{"formula": "Zr₃TiSnAl₃", "sg": "Pm", "xc": "PBE", "average of the 12 shortest interatomic distances from the Sn site [Å]": 3.072}